MnPbZnMgO6 (R3, #146) was studied in r²SCAN+rVV10, where its magnetic moment equals 0.30 μB/atom.